Computed values

## TaWGeSi3 (Cm)
PET-MAD-S 1.6 (machine-learned potential) results
Debye temperature from elastic wave velocities: 506.5 K

## trigonal CdZnSSe (P3m1)
r2SCAN meta-GGA results
effective mass of electrons: 0.14 m₀

## monoclinic Mo2W2S4Se3Te (Pm), m/n superlattice, m = 2, n = 2
rSCAN results
remark: doubtful: it includes the strain energy of another functional's geometry
E_f: -0.74 eV per atom

## tetragonal Ti2TaNbRu4 (P4/mmm), m/n superlattice, m = 2, n = 2
DFT (PBEsol) results
E_f: -0.49 eV per atom

## CoNiSi2Ge2 (R3m), 4 + 4 superlattice
MACE-MPA-0 (machine-learned potential) results
Hill-averaged shear modulus GH: 48.66 GPa
Young's modulus (Voigt–Reuss–Hill average): 131.6 GPa
Poisson's ratio (Voigt–Reuss–Hill average): 0.352
vL (polycrystal): 5.876 km/s
polycrystalline shear wave velocity: 2.809 km/s
Debye temperature from elastic wave velocities: 387.3 K

## orthorhombic ordered Si0.5Ge0.5S2 (Pbcm), m/n superlattice, m = 2, n = 2
PBE+D3(BJ) results
reciprocal of the direction-averaged inverse hole effective mass: 1.591 m₀

## 1T-TiSeS, m/n superlattice, m = 1, n = 1
PBE+D3(BJ) results
remark: doubtful
density of states within about 0.4 eV of the Fermi energy: 0.280 states/eV per atom

## PbI2, 2D sheet, two stacked monolayers, same orientation, iodine above deeper-lying iodine
SCAN results
ionization potential (IP): 6.60 eV

## tetragonal NbMo3 (P4/mmm)
PET-OMAD-S (machine-learned potential) results
volume per atom: 15.8 Å^3/atom

## monoclinic Li2SeO3 (Cc)
SevenNet-0 (machine-learned potential) results
volume per atom: 12.3 Å^3/atom

## InSe, 2D sheet, bilayer, 0° twist, Se at the hollow site
r2SCAN meta-GGA results
calculated lowest direct band-gap energy E_dir: 1.479 eV

## monoclinic Pt3PdSi2Ge2 (Pm), m/n superlattice, m = 1, n = 1
DFT (PBE) results
remark: doubtful: it includes the strain energy of another functional's geometry
E_f: -0.54 eV per atom

## Zr2Ti2NbWN6 (P3m1), 1 + 1 superlattice
PET-MAD-S 1.6 (machine-learned potential) results
elastic tensor component C44: 164.8 GPa

## tetragonal ZrCrN2 (P4/mmm)
DFT (PBE) results
density of states within about 0.4 eV of the Fermi energy: 0.365 states/eV per atom
spin polarisation near the Fermi level: 24.32 %
max. atomic spin moment ms: 2.792 Bohr magnetons

## Cs2LiBi (Cmcm)
PET-MAD-S 1.6 (machine-learned potential) results
Hill-averaged shear modulus GH: 6.03 GPa
Young's modulus (Voigt–Reuss–Hill average): 15.10 GPa
highest Γ-point phonon frequency of the simulation cell: 399.8 cm-1
Poisson's ratio (Voigt–Reuss–Hill average): 0.252
vL (polycrystal): 2.049 km/s
polycrystalline shear wave velocity: 1.180 km/s

## monoclinic Cd3ZnS2TeSe (Pm), m/n superlattice, m = 1, n = 1
Stillinger-Weber (force field) results
volume per atom: 26.2 Å^3/atom